First-principles data

[DFT (LDA)] trigonal ordered ZrS1.5Te0.5 in P3m1, neutral tellurium monovacancy (VTe), cell size N_atoms = 24: density of states within about 0.4 eV of the Fermi level = 0.465 states/eV per atom
[DFT (PBE)] tetragonal NiCo5Pt8Fe2 in I-42m: density of states within about 0.4 eV of the Fermi level = 1.114 states/eV per atom, spin polarisation near the Fermi level = -45.28 %, largest spin moment on one atom = 2.898 μB, energy of mixing from FePt4Ni3 and FePt4Co3 in the P-4m2 structure = -0.843 meV/atom